Computed values

MgCdGe2N4 in P2_1 / HSE06+D3 / magnetization M 0.00 μ_B/atom
Ni5Ga2C in Cmmm / r2SCAN / ρ 8.49 g cm⁻³ / energy above the lowest-energy combination of other phases 118 meV/atom / E_coh 4.71 eV atom⁻¹ / density of states at the Fermi energy 0.60 per eV per atom
Sb8O11 in Cm, neutral Sb vacancy / r2SCAN+rVV10 / vacancy-induced Δμ_tot 1 μB
Al2SbSe in R3m / r2SCAN+D4 / bulk modulus 34 GPa
Bi2Ge2O7 in C2/m, (010) slab / r2SCAN / E_surf 0.46 J/m2
MnRhP in P-62m / r2SCAN / ρ 7.78 g cm⁻³ / energy above the lowest-energy combination of other phases 7 meV/atom / E_coh 4.76 eV atom⁻¹ / density of states at the Fermi energy 0.27 per eV per atom
FeZn2 in P4/mmm / r2SCAN (remark: the magnetic order is undecided) / largest atomic magnetic moment 2.41 μB / μ_0M_s 0.51 T / absolute value of the spin polarization at EF 35 % / energy of the lowest non-ferromagnetic order relative to the ferromagnetic state 1 meV per magnetic atom
MgSb2 in Immm, (101) slab / r2SCAN+rVV10 / E_surf 0.41 J/m2